First-principles data

Calculations on Ge on Ga's site with added H near the interface of Al2O3 on cation-terminated In0.5Ga0.5As(001) (3.6 Å into the In0.5Ga0.5As from interface 1, the upper cation-terminated (001) face of In0.5Ga0.5As against Al2O3) with TASK (remark: one site in one model; the passivant doesn't stay bonded at the defect; includes a wider rearrangement of the stack; the same calculation in HSE06 missed its lab check) yield a (+2/0) charge transition level above the VBM of In$_{0.5}$Ga$_{0.5}$As of 0.36 eV. Calculations on a missing arsenic atom near the interface of In$_{0.5}$Ga$_{0.5}$As coherently grown on InP(001) (distance into In$_{0.5}$Ga$_{0.5}$As from interface 1: 3.7 Å, first coordination shell of 2 Ga and 2 In) with TASK (remark: one site in one model; one charge is only metastable; the same calculation in HSE06 missed its lab check) yield a (+3/+2) charge transition level above the VBM of In$_{0.5}$Ga$_{0.5}$As of -0.22 eV, a (+3/+1) charge transition level above the VBM of In$_{0.5}$Ga$_{0.5}$As of -0.49 eV and a (+2/+1) charge transition level above the VBM of In$_{0.5}$Ga$_{0.5}$As of -0.76 eV.